Computed values

| crystal | case | functional | remark | 0 K thermochemical limit for the reaction [eV] |
|---|---|---|---|---|
| gas-phase dissociative ionization e⁻ + Ti(OMe)2 → Ti(OMe) + OCH3⁺ (rearranged) + 2 e⁻ | - | B2GP-PLYP-D3(BJ)//ωB97X-D3(BJ) | not checked against measurements; a ground state's spin is unsure | 12.30 |
| the gas-phase ion-pair formation e⁻ + ZnMe(NMe2) → Zn(NMe2)⁺ + CH3⁻ + e⁻ | - | B2GP-PLYP-D3(BJ)//ωB97X-D3(BJ) | not checked against measurements | 10.46 |
| electron-impact fragmentation of BOCl gas into the cation BO⁺ and the atomic anion Cl⁻ | - | ωB97M-V//ωB97X-D3(BJ) | not checked against measurements | 14.65 |
| loss of I⁻ from SeHI on gas-phase electron attachment to leave neutral SeH | - | PBE0-D3(BJ)//ωB97X-D3(BJ) | not checked against measurements | -1.18 |
| dissociative ionization of gaseous Ta(OH)₄ to Ta(OH)₃⁺ + OH + 2e⁻ by electron impact | - | CCSD(T)//ωB97X-D3(BJ) | not checked against measurements | 10.68 |
| gas-phase dissociative ionization e⁻ + Al(NMe3) → Al⁺ + NMe3 + 2 e⁻ | - | ωB97M-V//ωB97X-D3(BJ) | not checked against measurements; unsure, as CCSD(T) disagrees | 6.22 |
| the gas-phase dissociative electron attachment e⁻ + SiH2F → SiH2⁻ + F | - | CCSD(T)//ωB97X-D3(BJ) | not checked against measurements | 4.30 |
| the gas-phase ion-pair formation e⁻ + SnCl3(NHtBu) → SnCl2(NHtBu)⁺ + Cl⁻ + e⁻ | - | ωB97M-V//ωB97X-D3(BJ) | not checked against measurements | 7.69 |
| loss of Cl⁻ from ZrCl₃Br on gas-phase electron attachment to leave neutral ZrCl₂Br | - | CCSD(T)//ωB97X-D3(BJ) | not checked against measurements | 1.36 |
| electron-impact fragmentation of WCl₅(AsH₃) gas into the cation WCl₄(AsH₃)⁺ and the atomic anion Cl⁻ | - | B2GP-PLYP-D3(BJ)//ωB97X-D3(BJ) | not checked against measurements | 6.85 |
| loss of F⁻ from SbFCl₂ on gas-phase electron attachment to leave neutral SbCl₂ | - | ωB97M-V//ωB97X-D3(BJ) | not checked against measurements | 1.26 |
| the gas-phase ion-pair formation e⁻ + InH2(OSiMe3) → InH2⁺ + OSiMe3⁻ + e⁻ | - | r²SCAN-D4//ωB97X-D3(BJ) | not checked against measurements | 7.94 |
| gas-phase dissociative ionization e⁻ + SiH2(iPr) → SiH2 + iPr⁺ + 2 e⁻ | - | ωB97M-V//ωB97X-D3(BJ) | not checked against measurements | 9.55 |
| fragmentation of an isolated ZrCl(OH)₃ molecule into ZrCl(OH)₂⁻ and OH upon electron attachment | - | B2GP-PLYP-D3(BJ)//ωB97X-D3(BJ) | not checked against measurements | 4.78 |
| gas-phase dissociative electron attachment e⁻ + GaCl2(SMe) → GaCl(SMe)⁻ + Cl | - | ωB97M-V//ωB97X-D3(BJ) | not checked against measurements | 1.60 |
| the gas-phase ion-pair formation e⁻ + SnCl2(NEt2) → SnCl(NEt2)⁺ + Cl⁻ + e⁻ | - | r²SCAN-D4//ωB97X-D3(BJ) | not checked against measurements | 6.36 |
| the gas-phase dissociative electron attachment e⁻ + NiCl2(AsH3) → NiCl(AsH3) + Cl⁻ | - | ωB97M-V//ωB97X-D3(BJ) | not checked against measurements | -0.62 |
| the gas-phase dissociative electron attachment e⁻ + CBr2I2 → CBrI2 + Br⁻ | - | ωB97M-V//ωB97X-D3(BJ) | not checked against measurements | -1.06 |
| gas-phase dissociative ionization e⁻ + SnCl(OEt) → SnCl + OEt⁺ (rearranged) + 2 e⁻ | - | PBE0-D3(BJ)//ωB97X-D3(BJ) | not checked against measurements | 9.67 |
| gas-phase electron-impact dissociative ionization Ga(SH)₃ + e⁻ → SH⁺ + Ga(SH)₂ + 2e⁻ | - | ωB97M-V//ωB97X-D3(BJ) | not checked against measurements | 13.83 |
| dissociative ionization of gaseous HC₃N to C₂H⁺ + CN + 2e⁻ by electron impact | parent molecule: cyanoacetylene | ωB97M-V//ωB97X-D3(BJ) | - | 18.32 |
| gas-phase EI fragmentation FeH₂(CO) + e⁻ → [FeH₂]⁺ (rearrangement ion) + CO + 2e⁻ | - | r²SCAN-D4//ωB97X-D3(BJ) | not checked against measurements; a ground state's spin is unsure | 8.72 |
| the gas-phase dissociative ionization e⁻ + SeHF → SeF⁺ + H + 2 e⁻ | - | ωB97M-V//ωB97X-D3(BJ) | not checked against measurements | 12.82 |
| the gas-phase ion-pair formation e⁻ + PdCl2(PMe3) → PdCl(PMe3)⁺ + Cl⁻ + e⁻ | - | ωB97M-V//ωB97X-D3(BJ) | not checked against measurements | 6.85 |